| Compound | Space group | Method | Density of states within about 0.4 eV of the Fermi level [states/eV per atom] |
|---|---|---|---|
| tetragonal TiVZn6 | #123 | DFT (PBE) | 0.637 |
| orthorhombic S | #55 | PBE+D3(BJ) | 0.434 |